Calculated properties

Au₁₀Pd₂Ba (space group Fmmm) by r2SCAN meta-GGA → reflectivity for light of wavelength 450 nm 48 %, reflectivity for light of wavelength 550 nm 53 %, reflectivity for light of wavelength 633 nm 57 %, reflectivity for light of wavelength 650 nm 58 %
FeY₃Ca (space group Pm-3m) by r2SCAN meta-GGA → reflectivity for light of wavelength 450 nm 51 %, reflectivity for light of wavelength 550 nm 53 %, reflectivity for light of wavelength 633 nm 58 %, reflectivity for light of wavelength 650 nm 57 %
MnMo₂WB₄ (space group Amm2) by r2SCAN meta-GGA → reflectivity for light of wavelength 450 nm 52 %, reflectivity for light of wavelength 550 nm 58 %, reflectivity for light of wavelength 633 nm 58 %, reflectivity for light of wavelength 650 nm 58 %
Au₂Mg₂SrGe₂ (space group R-3m) by r2SCAN meta-GGA → reflectivity for light of wavelength 450 nm 36 %, reflectivity for light of wavelength 550 nm 39 %, reflectivity for light of wavelength 633 nm 39 %, reflectivity for light of wavelength 650 nm 38 %